DFT results

Within DFT-PBEsol, the WC-type vanadium nitride (11-20) surface (slab thickness = 8.1 Å) is found to have a surface energy of 3.67 J/m^2.
the t-hafnium oxide (100) surface (slab thickness = 5.3 Å) was studied in rev-vdW-DF2 (remark: doubtful: it includes the strain energy of another functional's geometry), where its surface energy equals 2.05 J/m^2.